Task: estimate the rev-vdW-DF2 result for Ti3Au (space group I4/mmm) (with the lattice vectors of Ti3Cu).
Answer: density of states within about 0.2 eV of the Fermi energy 1.314 states/eV per atom

Task: estimate the HSE06 result for Y2BiO2 (space group I4/mmm).
Answer: density of states within about 0.2 eV of the Fermi energy 0.100 states/eV per atom

Task: estimate the PBEsol result for Hf4PtCu (space group P4/mmm).
Answer: average volume per atom 18.5 Å³/atom

Task: estimate the LDA result for LiYSeTe (space group R3m).
Answer: computed bandgap energy 1.01 eV

Task: estimate the BEEF-vdW result for BaNiPF (space group P4/nmm).
Answer: density of states within about 0.2 eV of the Fermi energy 0.428 states/eV per atom

Q: What does MS0 give for CsSnBr3 (space group R-3c)?
A: The formation energy per atom is -1.35 eV per atom.

Q: What does HSE06 give for ordered Mg0.4Cd0.6Se (space group Cm)?
A: The computed bandgap energy is 2.27 eV.

Q: What does WC give for Na2SrPbBr6 (space group R3)?
A: The formation energy per atom is -1.73 eV per atom.

Q: What does HISS give for Hg3Zn3S2Te4 (space group P3m1)?
A: The average volume per atom is 28.4 Å³/atom.

Task: estimate the SevenNet-0 (machine-learned potential) result for WTiV2C4 (space group Pmm2).
Answer: formation energy per atom -0.38 eV per atom

Task: estimate the r2SCAN result for Ti2VSi3 (space group Amm2) (at 12 GPa).
Answer: longest Ti–neighbour distance in the first coordination sphere 2.819 Å and dilatation ΔV/V -6.496 %

Q: What does optB88-vdW give for Ge2CN4 (space group Aea2)?
A: The average volume per atom is 14.7 Å³/atom.

Q: What does MACE-MPA-0 (machine-learned potential) give for ZrVRu2 (space group Fm-3m)?
A: The formation energy per atom is -0.32 eV per atom.

Task: estimate the PET-OMat-S+D3(BJ) (machine-learned potential) result for Ba2SrMg6N6 (space group P-31m).
Answer: bulk modulus K 96 GPa

Task: estimate the AM05 result for Au4Pb4Bi3Sb (space group P-43m).
Answer: average volume per atom 27.5 Å³/atom

Task: estimate the PBEsol+D3(BJ) result for NaInS2 (space group R-3m).
Answer: formation energy per atom -1.06 eV per atom

Task: estimate the HSE06 result for Al3NPAs (space group Imm2) (+1% uniaxial strain along [010]).
Answer: computed bandgap energy 1.24 eV

Q: What does r²SCAN-L give for HfZrPtN (space group P-6m2)?
A: The average volume per atom is 15.6 Å³/atom.

Q: What does HSE06 give for MoO3 (space group P63)?
A: The lowest Γ-point phonon frequency excluding acoustic modes (imaginary reported as negative) is 149.8 cm⁻¹.

Q: What does PBEsol give for SiGe7 (space group P-4m2)?
A: The formation energy per atom is 0.01 eV per atom.

Q: What does LDA give for Ca2Mn4PbGe3 (space group Amm2)?
A: The density of states within about 0.2 eV of the Fermi energy is 0.525 states/eV per atom, the spin polarization P close to the Fermi level is 0.96 % and the maximum spin magnetic moment on a single atom is 2.039 μ_B.

Q: What does LDA give for ordered Si0.5Ge0.125Sn0.375 (space group Amm2)?
A: The average volume per atom is 24.4 Å³/atom.

Q: What does LDA give for BaSrTlTaO6 (space group F-43m) (remark: doubtful: it includes the strain energy of another functional's geometry)?
A: The formation energy per atom is -2.77 eV per atom.

Task: estimate the PET-OMat-S (machine-learned potential) result for PdRh3Co6 (space group Amm2).
Answer: bulk modulus K 180 GPa